## V4CoRu3 (Im-3m, No. 229)
RPA@PBEsol results
remark: doubtful: it includes the strain energy of another functional's geometry
energy of mixing from VRu and VCo in the Pm-3m structure: 2.197 meV/atom